Calculated properties

crystal, space group, case, functional, remark, result, observed
NiZrSi2, #31, -, SevenNet-0 (machine-learned potential), without LO-TO splitting, maximum zone-center phonon frequency (no LO-TO splitting) 373 cm⁻¹, -
SnGeO4, #65, "(0 1 0) slab, d_slab = 9.8 Å", DFT-PBEsol, -, E_vac − E_VBM 7.19 eV, -
AlFe2Si, Fm-3m, "(110) surface, 7.9 Å film", DFT-PBE, doubtful, average DOS within approximately ±0.2 eV of the Fermi level 1.216 states/eV per atom, -
Sn4Pt, #68, "(0 0 1) slab, d_slab = 12.8 Å", DFT-r2SCAN, -, average DOS within approximately ±0.2 eV of the Fermi level 0.423 states/eV per atom, -
PtMgO2, #166, -, DFT-PBE, -, calculated bandgap energy 0.00 eV, -
beta-Sn, I41/amd, -, DFT (LDA), -, average DOS within approximately ±0.2 eV of the Fermi level 0.446 states/eV per atom; mean carrier speed at the Fermi energy 13.28 10⁵ m/s, -
MoNbAs2, #44, "(1 0 0) slab, d_slab = 10.0 Å", DFT-r2SCAN, -, work function φ 4.37 eV, -
Al2Ti3Y3C2, #35, -, DFT-PBE, -, average DOS within approximately ±0.4 eV of the Fermi level 0.676 states/eV per atom, -
MgZnO2, P3m1, "(11-20) surface, 9.8 Å film", HSE06@PBE, -, calculated bandgap energy 3.86 eV, "Mg0.5Zn0.5O (alloy): band gap 4.5 eV (film, metastable solid solution)"
MoSeTe, P63mc, "sheet, 1 layer", DFT (LDA), doubtful: it includes the strain energy of another functional's geometry, E_form -0.40 eV per atom, -
TiSe2 (titanium diselenide), -, two-dimensional crystal, DFT-r2SCAN, -, work function φ 5.42 eV, -
Al3Cu, #12, "(0 1 0) slab, d_slab = 8.4 Å", DFT-PBEsol, -, specific surface energy 1.11 J/m², -